Simulation summary

Task: estimate the DFT (PBEsol) result for Sc3MgO (space group Pm-3m) (constrained to the Sc3ZnO lattice).
Answer: D(E) averaged from about 0.2 eV below to about 0.2 eV above E_F 0.563 states/eV per atom, orientationally averaged unscreened plasma frequency 3.075 eV and ρ × λ (directional average) 19.08 10⁻¹⁶ Ω m²

Q: What does DFT-LDA give for Au2Cu3In (space group P-62m)?
A: The D(E) averaged from about 0.2 eV below to about 0.2 eV above E_F is 0.322 states/eV per atom.

Q: What does DFT (PBEsol) give for LaBiO2Se (space group P2_1/m)?
A: The low-frequency dielectric constant is 28.9.

Q: What does PBEsol+DMFT give for TiPt3In2 (space group P4/mmm)?
A: The maximum long-time d-shell magnetic moment in the paramagnetic phase is 0.121 Bohr magnetons, the highest instantaneous on-site magnetic moment of the d electrons is 1.543 Bohr magnetons and the effective mass enhancement is 1.081.

Q: What does PET-OMat-S (machine-learned potential) give for Sc2NbVO7 (space group Cm)?
A: The atomic volume is 14.1 Å³/atom.

Task: estimate the PET-OMAD-S (machine-learned potential) result for SrLaAu2P2 (space group P-3m1).
Answer: lowest optical phonon frequency at Γ (imaginary shown as negative) 62.82 cm^-1

Task: estimate the optB88-vdW result for CuAg2In (space group I4/mmm).
Answer: lowest optical phonon frequency at Γ (imaginary shown as negative) 70.61 cm^-1

Task: estimate the TM result for MoRu7 (space group Fmm2).
Answer: D(E) averaged from about 0.2 eV below to about 0.2 eV above E_F 0.779 states/eV per atom

Q: What does MACE-MPA-0 (machine-learned potential) give for TiW (space group P2_1/m)?
A: The atomic volume is 16.2 Å³/atom.

Task: estimate the DFT (PBEsol) result for SrPdCd4 (space group P-6m2) (on the lattice of SrPdAg4).
Answer: product of resistivity and electron mean free path along the c direction 8.731 10⁻¹⁶ Ω m²

Task: estimate the DFT (PBEsol) result for Ba4ZnCd3Sn4 (space group Imm2).
Answer: D(E) averaged from about 0.4 eV below to about 0.4 eV above E_F 0.368 states/eV per atom, G_H 24.34 GPa, isotropic Young's modulus in the Voigt–Reuss–Hill (VRH) scheme 59.52 GPa, max. Γ phonon freq. (computed cell) 164.3 cm^-1, Voigt-Reuss-Hill Poisson ratio ν_VRH 0.223 and longitudinal sound speed in the polycrystalline material 3.337 km s⁻¹

Q: What does DFT (r2SCAN) give for MgHf2Rh (space group P4mm) (pressurized to 6 GPa) (remark: without LO-TO splitting)?
A: The highest Γ-point phonon frequency is 309 cm^-1.